{"formula": "Ti3Nb2Mo intermetallic", "sg": "C2/m", "case": "(30-1) face", "xc": "r2SCAN meta-GGA", "work function Φ [eV]": 3.47}
{"formula": "VMn2B4 (vanadium manganese boride)", "sg": "Immm", "case": "(015) face", "xc": "r2SCAN meta-GGA", "work function Φ [eV]": 4.56}
{"formula": "Ti7W8", "sg": "P42/mnm", "case": "(310) surface", "xc": "r2SCAN meta-GGA", "work function Φ [eV]": 4.08}
{"formula": "Ba2W3O10 (barium tungsten oxide)", "sg": "C2/m", "case": "(100) face", "xc": "r2SCAN meta-GGA", "work function Φ [eV]": 3.48}